Calculated properties

Formula; Case; Functional; Remark; Result
Ti(NH2)(HI)I3* → Ti(NH2)I3* + HI* on N/Ti-terminated TiN(100); -; optB88-vdW//rev-vdW-DF2; "this method puts whole depositions too far uphill; a pose with a barely broken bond is lower"; reaction energy at infinite separation of the adsorbed species -1.25 eV
pristine Ru(0001); reaction SiH3(NiPr2) → SiH3* + NiPr2* (SiH3(NiPr2) = (diisopropylamino)silane), 1.01 nm² periodic slab model; optB88-vdW//r2SCAN+rVV10; not checked against measurements; energy change of reaction from isolated reactants to adsorbed products -3.14 eV
reaction C2H2* → 2 CH* on Si-terminated C54-TiSi2(111); -; RPBE//rev-vdW-DF2; not checked against measurements; reaction energy at infinite separation of the adsorbed species 0.39 eV
the reaction CH3O* → CH3* + O* on Mo/N-terminated β-Mo2N(001); -; optB88-vdW//rev-vdW-DF2; not checked against measurements; reaction energy at infinite separation of the adsorbed species -0.65 eV
pristine W(110); "reaction EtOH → C2H5O* + H* (by C-H scission; EtOH = ethanol), 1.13 nm² periodic slab model"; RPBE//r2SCAN+rVV10; not checked against measurements; E(adsorbed products) − E(separated reactants), with the surface annealed -0.49 eV
Si(111) covered by 1 ML H (one per top Si atom); etch step (*Si)3SiH + Br2(g) → (*Si)2SiHBr + *SiBr (Br2 breaking the Si-Si back bond), in-plane supercell area: 1.15 nm2; r2SCAN+rVV10; "not checked against measurements; a ligand bridges two atoms, which the equation doesn't show; other bonds change too"; ΔE from the separated reactants to the product 0.22 eV
the reaction MoI* → Mo* + I* on Mo(110); -; optB88-vdW//rev-vdW-DF2; this method puts whole depositions too far uphill; reaction energy at infinite separation of the adsorbed species -0.12 eV
H–P bond cleavage in adsorbed PH, leaving H* and P*, on IrAl(110) with mixed Al/Ir termination; -; RPBE//rev-vdW-DF2; not checked against measurements; reaction energy at infinite separation of the adsorbed species -0.48 eV
Ta(NH)Br4* decomposition to TaBr4* and NH* over the N-terminated (10-11) facet of epsilon-TaN; -; r2SCAN+rVV10//rev-vdW-DF2; this method puts whole depositions too far uphill; reaction energy at infinite separation of the adsorbed species -0.57 eV
amorphous SiO2 surface bearing 4.1 Si-CH3 groups per square nanometer; etch step (*O)3Si(CH3) + HF(g) + HF(g) → (*O)3SiF + CH4(g) + HF(g) (HF replacing CH3, with a second HF as the proton's relay), reacting Si initially has nearest neighbors O at 1.62, 1.64 and 1.67 Å and C at 1.85 Å and loses its bond to the one at 1.85 Å, 1.45 nm² cell; rev-vdW-DF2//r2SCAN+rVV10; "not checked against measurements; may include the release of crowding strain; one patch of a glass that a learned potential made; one site of one small amorphous model"; "net energy change from isolated reactants to isolated products -1.55 eV; reaction energy from separated reactants to adsorbed products -1.94 eV; desorption energy E_des of both gas-phase products 0.39 eV"
amorphous Si3N4 film surface with NH2 and NH site densities of 4.3 and 4.3 nm⁻², respectively; "reaction N-[C2H6ClSi]* + MoO2Cl2 → N-MoOCl2(O[C2H6ClSi])* at a full inhibitor layer of dichlorodimethylsilane (bound by SiMe2Cl2 + H* → SiC2H6Cl* + HCl; 2.6 per nm²), 1.16 nm² periodic slab model"; HSE06-D3(BJ)//r2SCAN+rVV10; "not checked against measurements; its edge-sharing tetrahedra may be unusually reactive; one patch of a glass that a learned potential made; the slab has a lower form"; energy change of reaction from isolated reactants to adsorbed products -0.69 eV
the reaction C2H4* → 2 CH2* on Ir(111); -; optB88-vdW//rev-vdW-DF2; not checked against measurements; reaction energy at infinite separation of the adsorbed species 0.41 eV
cyclo[C(C)CHCHCHCH]_ads → cyclo[C(C)CCHCHCH]_ads + H_ads at the rhodium (111) surface; -; rev-vdW-DF2; not checked against measurements; reaction energy at infinite separation of the adsorbed species 0.60 eV
the reaction CH3N(CH3)CH2C(CH2)O* + O* → CH3N(CH3)CHC(CH2)O* + OH* on Cu(111); -; optB88-vdW//rev-vdW-DF2; not checked against measurements; reaction energy at infinite separation of the adsorbed species -0.13 eV
splitting of chemisorbed CH3 into adsorbed CH2 and a hydrogen adatom on Si-terminated TaSi2(10-12); -; rev-vdW-DF2; "not checked against measurements; the surface itself rearranges"; reaction energy at infinite separation of the adsorbed species 0.15 eV
bare Ge(100), with buckled dimers (p(2×2)); reaction PCl3 → PCl2* + Cl*, 1.28 nm² cell; rev-vdW-DF2//r2SCAN+rVV10; not checked against measurements; energy change of reaction from isolated reactants to adsorbed products -1.91 eV
amorphous InGaZnO4 with 6.9 OH/nm²; "reaction O-H* + Hf(NMe2)4 → O-Hf(NMe2)3* + HNMe2 (Hf(NMe2)4 = tetrakis(dimethylamido)hafnium) at a full inhibitor layer of aniline (bound by aniline + OH* → C6H6N* + H2O; 4.3 per nm²), 1.16 nm² periodic slab model"; r2SCAN+rVV10; "not checked against measurements; may be too low, as electrons probably enter the slab's coarsely sampled conduction band; one patch of a glass that a learned potential made; the slab has a lower form"; "energy change of reaction from isolated reactants to adsorbed products 2.00 eV; E(separated products) − E(separated reactants) 1.36 eV"
elementary step TaBr5* + AlCl3* → AlBrCl3* + TaBr4* on Al-terminated Al3Ta(110); -; rev-vdW-DF2; this method puts whole depositions too far uphill; reaction energy at infinite separation of the adsorbed species -0.95 eV
reaction Cu(acac)2* → Cu(acac)* + acac* on Al-terminated θ-CuAl2(001); acac: acetylacetonate; optB88-vdW//rev-vdW-DF2; "this method puts whole depositions too far uphill; a bond is so stretched that an adsorbate may be little more than its pieces; the surface itself rearranges"; reaction energy at infinite separation of the adsorbed species -1.86 eV
Al(CH3)3I* → Al(CH3)2I* + CH3* on Al/Sc-terminated Al3Sc(111); -; r2SCAN+rVV10//rev-vdW-DF2; "this method puts whole depositions too far uphill; an adsorbate has partly split"; reaction energy at infinite separation of the adsorbed species -0.43 eV
the reaction Al(N(CH3)2)2* + RhF6* → Al(N(CH3)2)2F* + RhF5* on Al/Rh-terminated RhAl(110); -; rev-vdW-DF2; this method puts whole depositions too far uphill; reaction energy at infinite separation of the adsorbed species -4.14 eV
hydrogen-covered silicon (001)-2×1 surface with a single subsurface carbon atom immediately under the reacting site; reaction H* + H* → H2(g) (recombinative desorption) at the two atoms of one dimer (Si-H and Si-H), 2.36 nm² simulation cell; RPBE//r2SCAN+rVV10; not checked against measurements; "energy of reaction to the separated products 1.85 eV; ΔE_rxn (adsorbed products, before desorption) 1.89 eV; energy of desorption of the gaseous product -0.05 eV"
splitting of chemisorbed CH3N(CH3)CH2CHN(CH2)CH3 into adsorbed CH3N(CH3)CH2CHN(CH2)CH2 and a hydrogen adatom on Si-terminated NiSi2(111); -; rev-vdW-DF2; not checked against measurements; reaction energy at infinite separation of the adsorbed species -0.32 eV
amorphous Al2O3 with 7.2 OH/nm²; "reaction O-[C4H12NSi]* + Mo(NtBu)2(NMe2)2 → O-Mo(NtBu)2(NMe2)* + [C4H12NSi]NMe2 (Mo(NtBu)2(NMe2)2 = bis(tert-butylimido)bis(dimethylamido)molybdenum) at a full inhibitor layer of bis(dimethylamino)dimethylsilane (bound by SiMe2(NMe2)2 + H* → SiC4H12N* + C2H7N; 1.8 per nm²), 1.11 nm² periodic slab model"; r2SCAN+rVV10; "not checked against measurements; one patch of a glass that a learned potential made; the slab has a lower form"; energy change of reaction from isolated reactants to adsorbed products 2.70 eV
SiI3CH2CHCH2* → CH2CHCH2* + SiI3* on Si-terminated IrSi(011) (lattice parameters b < a < c); -; rev-vdW-DF2; not checked against measurements; reaction energy at infinite separation of the adsorbed species -1.44 eV
elementary step CH2NC* → CH2* + CN* on Si-terminated RhSi(011) in the MnP structure (b < a < c setting); -; rev-vdW-DF2; not checked against measurements; reaction energy at infinite separation of the adsorbed species 0.20 eV
Ge-monolayer-covered Si(001)-(2×1), H-terminated except at the reaction site; "reaction SiHCl* → Si* + HCl(g) (elimination from an adsorbed fragment; the group's Cl leaves with one of its own H atoms) bridging the two atoms of one dimer (Ge and Ge), 2.36 nm² simulation cell"; r2SCAN+rVV10; not checked against measurements; "energy of reaction to the separated products 2.43 eV; ΔE_rxn (adsorbed products, before desorption) 2.33 eV; energy of desorption of the gaseous product 0.11 eV"
CNH2* dissociation into NH2* and C* on the Si-terminated NbSi2(10-12) surface; -; RPBE//rev-vdW-DF2; "not checked against measurements; the surface itself rearranges"; reaction energy at infinite separation of the adsorbed species -0.67 eV
Cp ligand loss from Al(CH3CH(CH2)CH3)2(Cp)* to give Al(CH3CH(CH2)CH3)2* and adsorbed Cp on the Al/Ni-terminated (110) surface of NiAl; -; rev-vdW-DF2; this method puts whole depositions too far uphill; reaction energy at infinite separation of the adsorbed species -0.69 eV